DFT results

Crystal  System  Theory  Remark  0 K thermochemical limit for the reaction [eV]
gas-phase ion-pair formation e⁻ + TaF5(py) → TaF4(py)⁺ + F⁻ + e⁻  py: pyridine  PBE0-D3(BJ)//ωB97X-D3(BJ)  not checked against measurements  8.91
the gas-phase dissociative electron attachment e⁻ + CH2CN → CHCN⁻ + H  parent molecule: cyanomethyl radical  B2GP-PLYP-D3(BJ)//ωB97X-D3(BJ)  not checked against measurements  2.43
gas-phase dissociative ionization e⁻ + Si(NHtBu)2 → Si(NHtBu) + NHtBu⁺ (rearranged) + 2 e⁻  -  r²SCAN-D4//ωB97X-D3(BJ)  not checked against measurements  8.74
dissociative ionization of gas-phase RhF5 by electron impact to give RhF4⁺ + F + 2e⁻  -  r²SCAN-D4//ωB97X-D3(BJ)  not checked against measurements; a ground state's spin is unsure  14.15
the gas-phase dissociative electron attachment e⁻ + NH2Cl → NH2⁻ + Cl  -  r²SCAN-D4//ωB97X-D3(BJ)  not checked against measurements  1.92
gas-phase DEA reaction e⁻ + VH → V⁻ + H  -  B2GP-PLYP-D3(BJ)//ωB97X-D3(BJ)  not checked against measurements  1.96
Cl⁻ production by DEA to gas-phase MoCl2(NH2) with MoCl(NH2) as the neutral fragment  -  ωB97M-V//ωB97X-D3(BJ)  not checked against measurements  0.63
the gas-phase dissociative ionization e⁻ + IrCp(CO)(CNMe) → Ir(CO)(CNMe)⁺ + Cp + 2 e⁻  CNMe: methyl isocyanide  ωB97M-V//ωB97X-D3(BJ)  not checked against measurements; a ground state's spin is unsure  11.27
the gas-phase dissociative electron attachment e⁻ + Si(tBu)Cl3 → SiCl3 + tBu⁻  -  r²SCAN-D4//ωB97X-D3(BJ)  not checked against measurements  3.46
gas-phase ion-pair formation e⁻ + GeMe2(NMe2) → GeMe2⁺ + NMe2⁻ + e⁻  -  PBE0-D3(BJ)//ωB97X-D3(BJ)  not checked against measurements  9.37
the gas-phase dissociative ionization e⁻ + BEt2 → BEt + C2H5⁺ + 2 e⁻  -  B2GP-PLYP-D3(BJ)//ωB97X-D3(BJ)  not checked against measurements  11.20
dissociative ionization of gas-phase PtOF2 by electron impact to give PtF2⁺ + O + 2e⁻  -  B2GP-PLYP-D3(BJ)//ωB97X-D3(BJ)  not checked against measurements  13.87
the gas-phase dissociative electron attachment e⁻ + AlMe(AsH3) → Al(AsH3)⁻ + CH3  -  ωB97M-V//ωB97X-D3(BJ)  not checked against measurements  2.65
gas-phase dissociative electron attachment e⁻ + GaMe(OH)2 → Ga(OH)2⁻ + CH3  -  CCSD(T)//ωB97X-D3(BJ)  not checked against measurements  1.19
gas-phase dissociative electron attachment e⁻ + Pd(acac)2 → Pd(acac) + acac⁻  acac: acetylacetonato  ωB97M-V//ωB97X-D3(BJ)  not checked against measurements  0.60
gas-phase negative ion formation via e⁻ + WF5Cl → WF5⁻ + Cl  -  B2GP-PLYP-D3(BJ)//ωB97X-D3(BJ)  not checked against measurements  1.05